r2SCAN gives the interstitial O2 molecule in InGaZnO4 (amorphous, low density, 4.75 g/cm³) (charge -2, as a peroxide ion, with O bonded to Ga at 1.85 Å, and O bonded to Ga at 2.09 Å, In at 2.14 Å) (remark: a learned potential made the glass; in a larger cell the conduction band may take its electrons) an O–O bond distance of 1.474 Å, a highest local vibrational mode frequency of the defect (harmonic, frozen host) of 887 cm-1 and a mean Bader charge on those oxygen atoms of -0.69 e.

r2SCAN gives (O2)_i in amorphous In–Ga–Zn–O (In:Ga:Zn = 2:3:1) (charge -1, as a superoxide ion, with O bonded to In at 2.18 Å, and O bonded to Ga at 2.04 Å) (remark: a learned potential made the glass) an O–O bond distance of 1.316 Å, a highest local vibrational mode frequency of the defect (harmonic, frozen host) of 1222 cm-1 and a mean Bader charge on those oxygen atoms of -0.39 e.

r2SCAN predicts that (O2)_i in amorphous In–Ga–Zn–O (In:Ga:Zn = 5:1:3) (charge 0, as a triplet O2 molecule, with O bonded to Zn at 2.40 Å, In at 2.62 Å, and O bonded to no metal) (remark: a learned potential made the glass) has an O–O bond distance of 1.223 Å, a highest local vibrational mode frequency of the defect (harmonic, frozen host) of 1426 cm-1 and a mean Bader charge on those oxygen atoms of -0.12 e.

r2SCAN predicts that interstitial O in non-crystalline In-Zn oxide of metal ratio In:Zn = 1:3 (charge 0, as a peroxide ion, with O bonded to Zn at 1.98 Å, In at 2.13 Å, and O bonded to Zn at 1.95 Å, Zn at 2.16 Å, Zn at 2.19 Å) (remark: a learned potential made the glass) has an O–O bond distance of 1.492 Å, a highest local vibrational mode frequency of the defect (harmonic, frozen host) of 847 cm-1 and a mean Bader charge on those oxygen atoms of -0.71 e.

r2SCAN predicts that interstitial O in a non-crystalline In-Ga-Zn mixed oxide (In:Ga:Zn = 1:2:1 by moles of metal) (charge 0, as a peroxide ion, with O bonded to Zn at 2.08 Å, Ga at 2.17 Å, In at 2.22 Å, and O bonded to Ga at 2.12 Å, In at 2.18 Å) (remark: a learned potential made the glass) has an O–O bond distance of 1.471 Å, a highest local vibrational mode frequency of the defect (harmonic, frozen host) of 895 cm-1 and a mean Bader charge on those oxygen atoms of -0.71 e.

r2SCAN predicts that a peroxo species hosting self-trapped holes (charge state +2) in amorphous In-Ga-Zn-O (cation composition 2:1:1) (charge +2, as a peroxide ion, with O bonded to Zn at 2.18 Å, In at 2.22 Å, In at 2.28 Å, and O bonded to In at 2.20 Å, In at 2.45 Å) (remark: a learned potential made the glass) has an O–O bond distance of 1.490 Å, a highest local vibrational mode frequency of the defect (harmonic, frozen host) of 839 cm-1 and a mean Bader charge on those oxygen atoms of -0.71 e.

r2SCAN predicts that interstitial O in amorphous In-Ga-Zn oxide (In:Ga:Zn = 1:1:2) (charge 0, as a peroxide ion, with O bonded to In at 2.17 Å, Zn at 2.25 Å, In at 2.31 Å, and O bonded to Zn at 1.95 Å, In at 2.12 Å) (remark: a learned potential made the glass) has an O–O bond distance of 1.487 Å, a highest local vibrational mode frequency of the defect (harmonic, frozen host) of 882 cm-1 and a mean Bader charge on those oxygen atoms of -0.71 e.

r2SCAN gives a peroxo species hosting self-trapped holes (charge state +2) in amorphous In-Ga-Zn-O (cation composition 3:2:1) (charge +2, as a peroxide ion, with O bonded to In at 2.17 Å, In at 2.18 Å, and O bonded to In at 2.29 Å, In at 2.39 Å, In at 2.50 Å) (remark: a learned potential made the glass) an O–O bond distance of 1.492 Å, a highest local vibrational mode frequency of the defect (harmonic, frozen host) of 833 cm-1 and a mean Bader charge on those oxygen atoms of -0.71 e.

r2SCAN gives O2 as a molecular interstitial in an amorphous oxide with cation composition In:Ga = 1:2 (charge 0, as a triplet O2 molecule, with O bonded to Ga at 2.26 Å, and O bonded to no metal) (remark: a learned potential made the glass) an O–O bond distance of 1.215 Å, a highest local vibrational mode frequency of the defect (harmonic, frozen host) of 1485 cm-1 and a mean Bader charge on those oxygen atoms of -0.09 e.

r2SCAN gives O2 as a molecular interstitial in an amorphous oxide with cation composition Ga:Zn = 2:1 (q = 0, O2 (triplet), no M–O bonds (M = metal)) (remark: a learned potential made the glass) an O–O bond distance of 1.205 Å, a highest local vibrational mode frequency of the defect (harmonic, frozen host) of 1608 cm-1 and a mean Bader charge on those oxygen atoms of -0.03 e.

r2SCAN gives interstitial O in non-crystalline In-Ga oxide of metal ratio In:Ga = 2:1 (charge 0, as a peroxide ion, with O bonded to In at 2.12 Å, In at 2.19 Å, and O bonded to In at 2.22 Å, In at 2.25 Å, In at 2.35 Å) (remark: a learned potential made the glass) an O–O bond distance of 1.466 Å, a highest local vibrational mode frequency of the defect (harmonic, frozen host) of 933 cm-1 and a mean Bader charge on those oxygen atoms of -0.70 e.

r2SCAN gives interstitial O in a non-crystalline In-Ga-Zn mixed oxide (In:Ga:Zn = 3:1:2 by moles of metal) (charge 0, as a peroxide ion, with O bonded to Ga at 1.92 Å, Zn at 1.98 Å, and O bonded to Ga at 2.02 Å, Ga at 2.09 Å) (remark: a learned potential made the glass) an O–O bond distance of 1.500 Å, a highest local vibrational mode frequency of the defect (harmonic, frozen host) of 853 cm-1 and a mean Bader charge on those oxygen atoms of -0.72 e.

r2SCAN gives interstitial O in amorphous Ga-Zn oxide (Ga:Zn = 1:2) (charge 0, as a peroxide ion, with O bonded to Zn at 1.97 Å, Ga at 2.21 Å, Zn at 2.24 Å, and O bonded to Zn at 1.93 Å, Zn at 2.00 Å) (remark: a learned potential made the glass) an O–O bond distance of 1.500 Å, a highest local vibrational mode frequency of the defect (harmonic, frozen host) of 815 cm-1 and a mean Bader charge on those oxygen atoms of -0.71 e.

r2SCAN gives O2 as a molecular interstitial in an amorphous oxide with cation composition In:Ga = 1:1 (charge -1, as a superoxide ion, with O bonded to In at 2.38 Å, and O bonded to In at 2.26 Å, Ga at 2.27 Å) (remark: a learned potential made the glass) an O–O bond distance of 1.322 Å, a highest local vibrational mode frequency of the defect (harmonic, frozen host) of 1167 cm-1 and a mean Bader charge on those oxygen atoms of -0.41 e.

r2SCAN gives O2 as a molecular interstitial in an amorphous oxide with cation composition In:Zn = 1:1 (charge -1, as a superoxide ion, with O bonded to Zn at 2.11 Å, Zn at 2.46 Å, and O bonded to Zn at 2.15 Å, In at 2.61 Å) (remark: a learned potential made the glass) an O–O bond distance of 1.331 Å, a highest local vibrational mode frequency of the defect (harmonic, frozen host) of 1149 cm-1 and a mean Bader charge on those oxygen atoms of -0.43 e.

r2SCAN predicts that a-Ga2O3:O_i (charge 0, as a peroxide ion, with O bonded to Ga at 1.89 Å, Ga at 2.02 Å, and O bonded to Ga at 1.88 Å, Ga at 2.05 Å) (remark: a learned potential made the glass) has an O–O bond distance of 1.498 Å, a highest local vibrational mode frequency of the defect (harmonic, frozen host) of 909 cm-1 and a mean Bader charge on those oxygen atoms of -0.71 e.

r2SCAN gives (O2)_i in amorphous In–Ga–Zn–O (In:Ga:Zn = 4:2:3) (charge -1, as a superoxide ion, with O bonded to Zn at 2.10 Å, Zn at 2.17 Å, and O bonded to Zn at 2.05 Å, Zn at 2.48 Å) (remark: a learned potential made the glass) an O–O bond distance of 1.330 Å, a highest local vibrational mode frequency of the defect (harmonic, frozen host) of 1124 cm-1 and a mean Bader charge on those oxygen atoms of -0.43 e.

r2SCAN gives O2 as a molecular interstitial in an amorphous oxide with cation composition In:Zn = 1:5 (charge 0, as a triplet O2 molecule, with O bonded to no metal, and O bonded to Zn at 2.27 Å) (remark: a learned potential made the glass) an O–O bond distance of 1.227 Å, a highest local vibrational mode frequency of the defect (harmonic, frozen host) of 1402 cm-1 and a mean Bader charge on those oxygen atoms of -0.12 e.

r2SCAN gives interstitial O in a non-crystalline In-Ga-Zn mixed oxide (In:Ga:Zn = 3:1:1 by moles of metal) (charge 0, as a peroxide ion, with O bonded to Zn at 2.00 Å, In at 2.19 Å, In at 2.21 Å, and O bonded to In at 2.33 Å, In at 2.42 Å, Zn at 2.50 Å, In at 2.55 Å) (remark: a learned potential made the glass) an O–O bond distance of 1.521 Å, a highest local vibrational mode frequency of the defect (harmonic, frozen host) of 827 cm-1 and a mean Bader charge on those oxygen atoms of -0.73 e.

r2SCAN predicts that a peroxo species hosting self-trapped holes (charge state +2) in amorphous In-Ga-Zn-O (cation composition 10:1:1) (charge +2, as a peroxide ion, with O bonded to Ga at 2.02 Å, In at 2.16 Å, and O bonded to In at 2.15 Å, In at 2.28 Å) (remark: a learned potential made the glass) has an O–O bond distance of 1.475 Å, a highest local vibrational mode frequency of the defect (harmonic, frozen host) of 887 cm-1 and a mean Bader charge on those oxygen atoms of -0.71 e.

r2SCAN predicts that a peroxo species hosting self-trapped holes (charge state +2) in amorphous In-Ga-Zn-O (cation composition 5:1:6) (charge +2, as a peroxide ion, with O bonded to Zn at 2.05 Å, In at 2.15 Å, and O bonded to Zn at 1.99 Å, In at 2.12 Å) (remark: a learned potential made the glass; the holes would rather be in the valence band) has an O–O bond distance of 1.475 Å, a highest local vibrational mode frequency of the defect (harmonic, frozen host) of 894 cm-1 and a mean Bader charge on those oxygen atoms of -0.70 e.

r2SCAN gives interstitial O in non-crystalline Ga-Zn oxide of metal ratio Ga:Zn = 5:1 (charge 0, as a peroxide ion, with O bonded to Ga at 1.90 Å, Ga at 2.23 Å, Zn at 2.36 Å, and O bonded to Ga at 1.96 Å, Ga at 2.08 Å) (remark: a learned potential made the glass) an O–O bond distance of 1.469 Å, a highest local vibrational mode frequency of the defect (harmonic, frozen host) of 924 cm-1 and a mean Bader charge on those oxygen atoms of -0.70 e.

r2SCAN predicts that interstitial O in a non-crystalline In-Ga-Zn mixed oxide (In:Ga:Zn = 1:3:6 by moles of metal) (charge 0, as a peroxide ion, with O bonded to Ga at 1.95 Å, Zn at 2.00 Å, Zn at 2.23 Å, and O bonded to In at 2.31 Å, In at 2.36 Å) (remark: a learned potential made the glass) has an O–O bond distance of 1.494 Å, a highest local vibrational mode frequency of the defect (harmonic, frozen host) of 831 cm-1 and a mean Bader charge on those oxygen atoms of -0.72 e.

r2SCAN predicts that interstitial O in non-crystalline In-Ga oxide of metal ratio In:Ga = 1:5 (charge 0, as a peroxide ion, with O bonded to Ga at 1.94 Å, Ga at 1.95 Å, and O bonded to Ga at 1.94 Å) (remark: a learned potential made the glass) has an O–O bond distance of 1.510 Å, a highest local vibrational mode frequency of the defect (harmonic, frozen host) of 839 cm-1 and a mean Bader charge on those oxygen atoms of -0.72 e.